Computed values

1. CaGa2Te4 in I422, No. 97: r²SCAN (remark: with a line 98% as strong at 110 cm⁻¹) strongest IR peak wavenumber 183 1/cm
2. PbZr(BO3)2 in R-3, No. 148: r²SCAN computed Eg^dir 4.62 eV
3. MgZn2BN3 in P63mc: an independent-particle absorption spectrum (r2SCAN+rVV10, shifted to HSE06's gap) birefringence value (Δn) at λ = 589 nm 0.020, RI at 589 nm 2.23, computed absorption onset relative to the band gap 0.05 eV
4. barium hydride nitride (Ba2NH) in R-3m, No. 166: r2SCAN+rVV10 E_f -0.72 eV atom⁻¹
5. baddeleyite (zirconium(IV) oxide): r²SCAN largest eigenvalue of κ_lat (r2SCAN, phonon BTE, T = 600 K) 5.90 W m⁻¹ K⁻¹, mean free path above which phonons carry half of the heat at 600 K (Boltzmann transport, r²SCAN) 9.4 nm, κL (avg., isotopically pure, 600 K, r2SCAN-BTE) 5.20 W m⁻¹ K⁻¹, four-phonon scattering rate of heat-carrying phonons normalized to their total rate at 600 K (Boltzmann equation, r2SCAN functional) 9 %
6. ScB2C2 in Pbcn: PBEsol, at 300 K with vibrations V(300 K) from PBEsol including phonons 9.81 Å^3/atom
7. Ca5MgP4 in Pm: r2SCAN, of the electrons alone, at long wavelengths optical birefringence 0.065, index of refraction (n) 2.564
8. SrNdCrO4 in I4mm, No. 107: r2SCAN+U crystallographic density Dx 6.35 g/cm3, E_compound − E_competing phases -16 meV/atom
9. Y2CS in R-3m, No. 166: HSE06 computed E_gap 0.43 eV
10. Na7TaAs4 in P-43m: HSE06 computed Eg^dir 2.06 eV, computed energy gap including spin-orbit interaction 1.64 eV
11. mercury dibromide (HgBr2) in I-42d, No. 122: the Wannier-Mott model (on r2SCAN's masses and permittivity) Wannier-Mott exciton radius 10.7 Å, Eb (Wannier-Mott) 0.154 eV
12. Ca3SbH(BH4)2 in P21, no spin: r²SCAN average volume per atom 13.3 Å^3/atom
13. TlSbSe2 in R-3m, No. 166: r²SCAN E_f -0.39 eV atom⁻¹
14. Th3Al2C4 in P2/m: r²SCAN average volume per atom 16.8 Å^3/atom
15. Sm3SbO7 in Amm2, No. 38: r²SCAN average volume per atom 13.9 Å^3/atom
16. KNi2AlO6 in P-31m, No. 162: PBEsol computed Eg^dir 1.57 eV
17. 2H beta-gallium monoselenide: DD-RSH-CAM with spin-orbit coupling computed DD-RSH-CAM direct–fundamental gap difference Eg,dir − Eg 0.09 eV
18. Li5NiCuSi2 in P3m1, No. 156: PBEsol crystallographic density Dx 3.12 g/cm3, DOS at EF 0.42 per eV per atom
19. CuAg3Al9 in I4mm: r2SCAN+rVV10 magnetization M 0.00 μB/atom
20. Ca2CdIn in Fm-3m, No. 225: r²SCAN ρph(300 K) along the best-conducting direction (r2SCAN) 19.47 micro-ohm cm, r2SCAN electrical resistivity anisotropy ratio (max/min) 1, phonon-limited resistivity at 77 K from the Ziman formula (r2SCAN) 4.41 micro-ohm cm, phonon-limited (1/ρ)(dρ/dT) at room temperature from r2SCAN 0.34 % per K, τ_Drude (300 K, r2SCAN) 8.7 fs, ħω_p (r²SCAN) 5.37 eV
21. hexagonal Ag2O in P-3m1: r²SCAN crystallographic density Dx 9.02 g/cm3, E_compound − E_competing phases 94 meV/atom, E_coh 2.91 eV atom⁻¹, DOS at EF 0.46 per eV per atom; vs expt.: Ag2O (Pn-3m): density 7.143 g/cm³, cohesive energy 2.92 eV per atom (heats of formation)
22. PbFCl-type calcium hydride chloride: r²SCAN magnetization M 0.00 μB/atom
23. Pb2SnCl6 in P21/c, No. 14: r2SCAN+rVV10 average volume per atom 25.9 Å^3/atom
24. NbNBr2 in P21/m, No. 11: r2SCAN+D4 computed E_gap 1.67 eV